Computed values

At the HSE level, a substitutional Ni impurity at the Mg site (Ni_Mg) in low clinoenstatite magnesium metasilicate (site 4e at 0.25 0.65 0.47) shows an emission width at 300 K (electron capture at charge +1) of 0.84 eV.